Simulation summary

ZnHgSeTe [Pmm2] | PBEsol (remark: without LO-TO splitting) | highest zone-center phonon 185 cm⁻¹
CSe$_2$ (carbon diselenide) [P4$_2$/mnm] | HSE06 | calculated band gap 2.9 eV
Cu3In [Pmmn] | BEEF-vdW | density of states within about 0.2 eV of the Fermi level 0.339 states/eV per atom
K$_2$TaRuO$_6$ [Fm$\bar{3}$m] | MS2 (remark: not the ground state) | density of states within about 0.2 eV of the Fermi level 0.252 states/eV per atom | spin polarisation near the Fermi level 45.36 % | largest spin moment on one atom 1.577 μB